Simulation summary

Within DD-r2SCANH, IF5 (space group Cmc21, orthorhombic) ((001)-plane biaxial strain: +2%) is found to have a calculated electronic band gap of 9.6 eV.